{"compound": "Ru-on-Ru(0001) thermal ALD with Ru(C5H4Et)2, O₃ and H₂ dosed in that order", "system": "doses: 10 Pa for 2 s then 100 Pa for 10 s then 100 Pa for 10 s, with 5 s purges", "method": "a mean-field microkinetic model on optB88-vdW//rev-vdW-DF2 (worse than guessing on published processes)", "remark": "this model missed its lab check; the model has no sink for the precursor's carbon, so any that stays limits growth; self-limited growth", "net Ru growth per cycle (200 °C) [atoms/nm²]": 0.76, "net Ru growth per cycle (300 °C) [atoms/nm²]": 1.2, "net Ru growth per cycle (400 °C) [atoms/nm²]": 1.1}
{"compound": "surface reaction CHC(ads) + O(ads) → C2(ads) + OH(ads) on Ir(111)", "method": "RPBE//rev-vdW-DF2", "remark": "not checked against measurements", "reaction energy (each species adsorbed separately) [eV]": 0.96}
{"compound": "a-InGaZnO₄ at a low density of 5.24 g/cm³", "system": "O atom (bonded to 1 Ga and 2 Zn; to 1 In and 2 Zn without the defect; 2.41 Å from the defect) at an O vacancy (charge +2; the missing O was bonded to 2 Ga and 1 Zn; nearest metals Ga at 1.8 Å, Ga at 2.0 Å, Zn at 2.3 Å, Zn at 3.0 Å and Zn at 3.7 Å)", "method": "DFT-r2SCAN", "remark": "not checked against measurements; a learned potential made the glass; includes a lasting rearrangement of the glass; without the cell's charged background, about 0.2 eV higher per unit of positive charge; with the core hole its sign may differ", "initial-state O 1s binding-energy shift (relative to its element's mean in the defect-free film) [eV]": -0.33, "initial-state O 1s binding-energy shift (relative to the same atom without the defect) [eV]": 0.26}
{"compound": "cyclo[C(CH2CH3)(SiCl2)CHCHCHCH] adsorbed on Si-terminated CoSi2(111)", "method": "rev-vdW-DF2", "remark": "this method missed its lab check", "formation energy (against CH4(g), SiH4(g), HCl(g) and H2(g)) [eV]": 4.06}
{"compound": "surface reaction CH₂C(C)CH₂_ads → CH₂CC_ads + CH₂_ads on RuAl(100), Al termination", "method": "harmonic transition-state theory on optB88-vdW//rev-vdW-DF2", "remark": "the same calculation in rev-vdW-DF2 missed its lab check on barriers", "log10 of the forward rate constant in s⁻¹ (200 °C)": -9.3, "log10 of the forward rate constant in s⁻¹ (300 °C)": -5.3, "log10 of the forward rate constant in s⁻¹ (400 °C)": -2.4, "log10 of the backward rate constant in s⁻¹ (300 °C, per site at unit coverages)": 2.7}
{"compound": "amorphous Al₂O₃ with a surface OH density of 7.2 nm⁻²", "system": "Cl atom (no bond to the surface; accepting 3 H bonds from O) of reacted SiMe3Cl (split into C3H9Si (on O) and Cl (with no bond to the surface)), adsorbed at an areal density of 0.90/nm²", "method": "HSE06 ΔSCF on r2SCAN+rVV10 geometries", "remark": "not checked against measurements; one small patch, and a learned potential made the glass; the surface is metastable, as it has a lower form; other products may be lower", "core-level Cl 2p3/2 binding-energy shift (relative to Cl bonded to Si in gaseous SiMe3Cl) [eV]": -2.19}
{"compound": "N-doped 4H-SiC (P6₃mc, 3.0×10²¹ cm⁻³, 6.25% of Si sites substituted)", "system": "neutral impurity under periodic boundary conditions, cubic-like (k) site surrounded by 4 C, site-symmetry group m (C_s), cell held at the undoped r2SCAN lattice, without spin-orbit coupling", "method": "HSE06 on r2SCAN geometries", "remark": "not checked against measurements; another form is close in energy, and other methods may prefer it; the valence band edge is ill-defined", "shift on doping of the fourth-lowest level into which the valence band edge splits (minority spin) [eV]": 1.741, "spectral weight of the fourth-lowest level into which the valence band edge splits (minority spin) [%]": 13}
{"compound": "(111) interface with fcc Au below and fcc Rh above", "system": "bottom-to-top order, 13:16 surface-cell match, maximum strain 1.1%, 14° twist between close-packed rows of successive crystals", "method": "RPBE", "remark": "the same calculation in r2SCAN missed its lab check; an idealized interface", "work of adhesion (between the lower Au and the upper Rh) [J/m²]": 1.73}
{"compound": "β-Si₃N₄(0001) terminated with 6.0 NH₂ and 6.0 NH groups per nm²", "system": "reaction N-H* + SiH3(NiPr2) → N-SiH2(NiPr2)* + H2 (first ligand exchange), in-plane supercell area of 1.50 nm²", "method": "r2SCAN+rVV10", "remark": "not checked against measurements", "adsorption energy before reaction (negative if bound) [eV]": -0.56, "reaction energy (from the separated reactants to the separated products) [eV]": -0.95, "reaction energy (from the separated reactants to the separated products, at the best site found) [eV]": -1.02, "reaction energy (from the separated reactants to the adsorbed products, before desorption) [eV]": -1.02, "desorption energy of the gaseous product [eV]": 0.07}
{"compound": "silicon-I", "system": "Au_Si–Hᵢ, charge 0, spin 1, about Cs symmetry, nucleus: Au with 1 H at 1.71 Å and 4 Si at 2.36 to 2.55 Å, part of the defect and with the most spin", "method": "DFT-HSE06", "remark": "transition-metal guests' couplings missed their lab check; the ground state is unsure; the orbital term is left out, and may be large", "isotropic ¹⁹⁷Au hyperfine coupling a [MHz]": -32.1, "axial ¹⁹⁷Au hyperfine coupling b (A∥ = a + 2b) [MHz]": -9.04}
{"compound": "initially bare bixbyite-type Y₂O₃(111) after O → 2 Cl exchange at 4.6 O sites per nm²", "system": "surface area of 1.94 nm² per cell", "method": "RPBE//r2SCAN+rVV10", "remark": "a rebuilt layer, which a real surface needn't reach", "shift of the vacuum level from the unmodified surface (against the potential deep in the slab) [eV]": 1.32}
{"compound": "OH-terminated amorphous SiO₂ (4.1 OH nm⁻²)", "system": "tricarbonyl(2,3-dimethylbutadiene)ruthenium adsorbed on a full inhibitor layer of acetic acid (bound by AcOH + OH* → C2H3O2* + H2O; 3.4 per nm²), A = 1.45 nm² per cell", "method": "transition-state theory on ωB97M-V//r2SCAN+rVV10", "remark": "not checked against measurements; one patch of a glass that a learned potential made; the slab has a lower form; with estimated vibrations", "Arrhenius activation energy of molecular desorption (250 °C) [eV]": 0.73, "log10 of the rate constant of molecular desorption in s⁻¹ (150 °C)": 9.7, "log10 of the rate constant of molecular desorption in s⁻¹ (250 °C)": 11.4, "log10 of the rate constant of molecular desorption in s⁻¹ (350 °C)": 12.5}